With HSE06, we obtain for Cd2BaRb2O4 (C2/m) (with the lattice vectors of Cs2BaCd2O4) (remark: without LO-TO splitting) a highest optical phonon frequency at Γ of 465 cm^-1.
Calculations on Ru6TaW (P-6m2) with PET-MAD-S 1.6 (machine-learned potential) (remark: without LO-TO splitting) yield a highest optical phonon frequency at Γ of 256 cm^-1.
Calculations on NiRh5 (P4/mmm) ([001] axis strained by +2%, remaining dimensions unchanged) with PBEsol (remark: without LO-TO splitting) yield a highest optical phonon frequency at Γ of 239 cm^-1.
Calculations on CrSn4 (Im-3m) (on the lattice of CrAl4) with PBEsol (remark: without LO-TO splitting) yield a highest optical phonon frequency at Γ of 428 cm^-1.